Calculated properties

GGA-PBEsol gives the (100) ScCu3 surface (I4/mmm) (thickness t = 7.9 Å) a work function of 3.92 eV.

GGA-PBE predicts that the (010) HfZrTiN3 surface (Imm2) (thickness t = 4.5 Å) has a work function of 2.63 eV.